Computed values

r2SCAN run on Mn₃Fe₃Ge₂ in P6̄m2, hexagonal finished: ρ = 7.62 g cm⁻³
r2SCAN run on ScGaSi in C2/m, monoclinic finished: real dielectric function ε_1(633 nm) = -0.86, imaginary relative permittivity (2nk) at 633 nm = 24
r2SCAN run on AgMgGaF₆ in P3̄1c, trigonal finished: mean Bader basin volume V_Bader of Ag = 20.3 Å^3, mean Bader basin volume V_Bader of Mg = 4.5 Å^3, mean Bader basin volume V_Bader of Ga = 6.5 Å^3, mean Bader basin volume V_Bader of F = 14.8 Å^3
r2SCAN run on Ba₃Ag₂Sn₇ in Cmmm, orthorhombic finished: barium 5d density of states at the Fermi energy per eV per barium atom = 0.42, silver 4d density of states at the Fermi energy per eV per silver atom = 0.068, tin 5s density of states at the Fermi energy per eV per tin atom = 0.057, tin 5p density of states at the Fermi energy per eV per tin atom = 0.44
r²SCAN+rVV10 run on La3AlTe6 in Cmc21 finished: occupation n_5p per Te atom = 4.5, centre of gravity of the occupied Te 5p states with respect to the top of the valence band = -1.78 eV
r2SCAN run on ScZr₂Rh₄Zn in R3̄m, rhombohedral (remark: elastically unstable) finished: ρ = 8.99 g cm⁻³
r²SCAN+U run on RbVOF₃ in Pbam, orthorhombic finished: ratio of bulk to shear moduli (K/G) = 1.77, longitudinal wave velocity = 4.23 km s⁻¹, shear sound velocity = 2.40 km s⁻¹, average sound speed v_avg = 2.67 km s⁻¹, Debye temperature T_D = 315 K, minimum lattice thermal conductivity = 0.79 W m⁻¹ K⁻¹
r²SCAN with spin–orbit coupling run on La₂Mn₃IrSi₄ in P4̄m2, tetragonal finished: MAE per unit volume = -0.71 MJ/m³, MAE = -0.27 meV per magnetic atom, net spin magnetization = 0.23 T